First-principles data

With r2SCAN+D4, we obtain for SiO2 (Ibam) (-3.6% biaxial strain in the (010) plane) a calculated energy band gap of 6.62 eV. Experiment gives unstrained SiO2 (phase not stated) a band gap of 9.0 eV (300 K).
With DFT (LDA), we obtain for TiCu₂Si (F4̄3m, No. 216) a calculated energy band gap of 0.00 eV.